DFT results

compound; functional; remark; result
P-3m1 CaMg2As2(0001)/R-3m GeSb2Te4(0001) junction; r2SCAN+rVV10 with HSE06 band edges; -; "ΔE_v (CaMg2As2 relative to GeSb2Te4) 0.435 eV; ΔE_c (CaMg2As2 relative to GeSb2Te4) 2.05 eV"
P21/c NdS2(100)/Fm-3m CaS(100) junction; r2SCAN+rVV10 with HSE06 band edges; 4f levels left out; "ΔE_v (NdS2 relative to CaS) 0.885 eV; ΔE_c (NdS2 relative to CaS) -1.49 eV"
Fm-3m NaH(100) on Pm-3m BaSnO3(100); r2SCAN+rVV10 with HSE06 band edges; -; "ΔE_v (NaH relative to BaSnO3) 1.88 eV; ΔE_c (NaH relative to BaSnO3) 4.19 eV"
R-3m KDyS2(10-14)/Fd-3m ZnGa2O4(100) junction; r2SCAN+rVV10 with HSE06 band edges; 4f levels left out; "ΔE_v (KDyS2 relative to ZnGa2O4) 1.63 eV; ΔE_c (KDyS2 relative to ZnGa2O4) 0.368 eV"
I41/a CaMoO4(001)/Pa-3 FeS2(100) junction; r2SCAN+rVV10 with HSE06 band edges; -; "ΔE_v (CaMoO4 relative to FeS2) -2.38 eV; ΔE_c (CaMoO4 relative to FeS2) 0.200 eV"
Fd-3m ZnRh2O4(100) on Fd-3m Si(100); r2SCAN+rVV10 with HSE06 band edges; -; "ΔE_v (ZnRh2O4 relative to Si) -1.47 eV; ΔE_c (ZnRh2O4 relative to Si) 0.347 eV"
Fm-3m SrTe(100) on Cmcm Ca3VN3(100); r2SCAN+rVV10 with HSE06 band edges; -; "ΔE_v (SrTe relative to Ca3VN3) -0.590 eV; ΔE_c (SrTe relative to Ca3VN3) -0.299 eV"
C2/m SrBi2O4(100)/P4/nmm PbBrF(001) junction; r2SCAN+rVV10 with HSE06 band edges; -; "ΔE_v (SrBi2O4 relative to PbBrF) 2.10 eV; ΔE_c (SrBi2O4 relative to PbBrF) 2.37 eV"
P4/nmm ThOS(001)/P21/m HfS3(001) junction; r2SCAN+rVV10 with HSE06 band edges; -; "ΔE_v (ThOS relative to HfS3) -0.0766 eV; ΔE_c (ThOS relative to HfS3) -0.167 eV"
I41/amd TaBO4(100)/Fd-3m Ge(110) junction; r2SCAN+rVV10 with HSE06 band edges; -; "ΔE_v (TaBO4 relative to Ge) -3.92 eV; ΔE_c (TaBO4 relative to Ge) 0.704 eV"
I-42d CuBSe2(110)/P63/mmc MoTe2(0001) junction, fit 2; r2SCAN+rVV10 with HSE06 band edges; -; "ΔE_v (CuBSe2 relative to MoTe2) -0.421 eV; ΔE_c (CuBSe2 relative to MoTe2) 0.716 eV"
Cmcm DyCl3(021) on P63/mmc MoSe2(0001); r2SCAN+rVV10 with HSE06 band edges; 4f levels left out; "ΔE_v (DyCl3 relative to MoSe2) -3.17 eV; ΔE_c (DyCl3 relative to MoSe2) 0.214 eV"
P21/c LaTaO4(001) on P42/mnm ZnF2(100), fit 2; r2SCAN+rVV10 with HSE06 band edges; -; "ΔE_v (LaTaO4 relative to ZnF2) 0.939 eV; ΔE_c (LaTaO4 relative to ZnF2) -0.216 eV"
R-3c Ga2O3(01-12)/C2/c Ta2O5(100) junction; r2SCAN+rVV10 with HSE06 band edges; -; "ΔE_v (Ga2O3 relative to Ta2O5) -0.379 eV; ΔE_c (Ga2O3 relative to Ta2O5) -0.431 eV"
Pm-3m Sr3BiN(100)/Pmc21 InGaN2(010) [wurtzite (10-10)] junction; r2SCAN+rVV10 with HSE06 band edges; -; "ΔE_v (Sr3BiN relative to InGaN2) 1.31 eV; ΔE_c (Sr3BiN relative to InGaN2) 0.438 eV"
I-42m Cu2HgGeS4(001)/P4/nmm WO3(001) junction; r2SCAN+rVV10 with HSE06 band edges; -; "ΔE_v (Cu2HgGeS4 relative to WO3) 1.61 eV; ΔE_c (Cu2HgGeS4 relative to WO3) 1.03 eV"
P-3m1 CaMg2Sb2(10-11)/P-3m1 SrMg2Bi2(10-11) junction; r2SCAN+rVV10 with HSE06 band edges; -; "ΔE_v (CaMg2Sb2 relative to SrMg2Bi2) -0.586 eV; ΔE_c (CaMg2Sb2 relative to SrMg2Bi2) 0.0239 eV"
Pnnm OsP2(101)/Fd-3m Ge(100) junction; r2SCAN+rVV10 with HSE06 band edges; -; "ΔE_v (OsP2 relative to Ge) -0.786 eV; ΔE_c (OsP2 relative to Ge) -0.0801 eV"
Fm-3m NaBr(100)/R3c BaB2O4(11-20) junction; r2SCAN+rVV10 with HSE06 band edges; -; "ΔE_v (NaBr relative to BaB2O4) 0.831 eV; ΔE_c (NaBr relative to BaB2O4) -0.556 eV"
P-4m2 AlInP2(112) [zincblende (110)] on P63mc ZnO(11-20); r2SCAN+rVV10 with HSE06 band edges; -; "ΔE_v (AlInP2 relative to ZnO) 1.54 eV; ΔE_c (AlInP2 relative to ZnO) 1.21 eV"
Fm-3m Ar(100)/P42/mnm SnO2(100) junction, fit 2; r2SCAN+rVV10 with HSE06 band edges; -; "ΔE_v (Ar relative to SnO2) -2.01 eV; ΔE_c (Ar relative to SnO2) 5.55 eV"
Pa-3 MgTe2(100)/F-43m BN(100) junction; r2SCAN+rVV10 with HSE06 band edges; -; "ΔE_v (MgTe2 relative to BN) 3.43 eV; ΔE_c (MgTe2 relative to BN) -0.618 eV"
P63/mmc TlInS2(0001)/P63/mmc MoSe2(0001) junction; r2SCAN+rVV10 with HSE06 band edges; -; "ΔE_v (TlInS2 relative to MoSe2) 0.973 eV; ΔE_c (TlInS2 relative to MoSe2) 0.355 eV"
Cmcm BaZnOS(010)/C2/c BiVO4(11-1) junction; r2SCAN+rVV10 with HSE06 band edges; -; "ΔE_v (BaZnOS relative to BiVO4) 1.15 eV; ΔE_c (BaZnOS relative to BiVO4) 1.39 eV"
Pcca BiGaO3(010) on P3221 SiO2(10-10); r2SCAN+rVV10 with HSE06 band edges; -; "ΔE_v (BiGaO3 relative to SiO2) 1.37 eV; ΔE_c (BiGaO3 relative to SiO2) -3.56 eV"
Fm-3m MgO(100)/Pnma LaAsTe(101) junction; r2SCAN+rVV10 with HSE06 band edges; -; "ΔE_v (MgO relative to LaAsTe) -3.19 eV; ΔE_c (MgO relative to LaAsTe) 3.05 eV"
R-3 ZnPdF6(01-12) on Fm-3m Li2O(111); r2SCAN+rVV10 with HSE06 band edges; -; "ΔE_v (ZnPdF6 relative to Li2O) -2.15 eV; ΔE_c (ZnPdF6 relative to Li2O) -4.92 eV"
Pnma Ca2Si(011)/I-42d CuGaS2(110) junction; r2SCAN+rVV10 with HSE06 band edges; -; "ΔE_v (Ca2Si relative to CuGaS2) 0.976 eV; ΔE_c (Ca2Si relative to CuGaS2) -0.532 eV"
R-3m LaSb5O12(10-14)/R-3 BaSnF6(01-12) junction; r2SCAN+rVV10 with HSE06 band edges; -; "ΔE_v (LaSb5O12 relative to BaSnF6) 3.75 eV; ΔE_c (LaSb5O12 relative to BaSnF6) 0.700 eV"
Pnma Sb2S3(100) on Amm2 BaTiO3(010); r2SCAN+rVV10 with HSE06 band edges; -; "ΔE_v (Sb2S3 relative to BaTiO3) 1.64 eV; ΔE_c (Sb2S3 relative to BaTiO3) -0.0897 eV"
F-43m ZnS(110) on R-3c TeO3(01-12); r2SCAN+rVV10 with HSE06 band edges; -; "ΔE_v (ZnS relative to TeO3) 2.10 eV; ΔE_c (ZnS relative to TeO3) 2.35 eV"
F-43m CdSe(110)/I-42d CuGaSe2(101) junction; r2SCAN+rVV10 with HSE06 band edges; -; "ΔE_v (CdSe relative to CuGaSe2) -0.610 eV; ΔE_c (CdSe relative to CuGaSe2) -0.583 eV"